DFT results

Crystal  Space group  Case  Functional  Remark  Result
rhombohedral Na2PbMnBr6  R3, no. 146  neutral v_Br center (site 1 of 2), supercell of 30 atoms  r2SCAN+rVV10  -  M_tot per cell 14 μ_B; maximum local spin moment 4.608 μ_B
monoclinic ordered Al0.375In0.625P  C2/m, no. 12  -  DFT-r2SCAN  -  density 4.829 g cm⁻³; mean NN distance 2.566 angstrom; cell parameter a 13.05 angstrom; unit-cell parameter b 7.477 angstrom; c-axis length 6.371 angstrom; lattice parameter β (conventional cell) 93.17 deg
cubic CaIn5O8  F-43m, no. 216  Pb_In center (4-fold site), 1/20 substitution  DFT-r2SCAN  doubtful  substitution energy E_sub 0.08 eV
rhombohedral SnZrO3  R-3, no. 148  neutral Zr_i center, 40-atom supercell, referenced to the pure elements  rVV10  -  E_f -1.18 eV